compound & symmetry & theory & remark & PdP$_{2}$O$_{6}$–PdP$_{2}$S$_{6}$ mixing energy (Pmna endmembers as reference) [meV per atom] \\
\hline
Pd2P4S11O & P2 & DFT-PBEsol & doubtful: the cell and its end members may not have kept one structure & 9.785 \\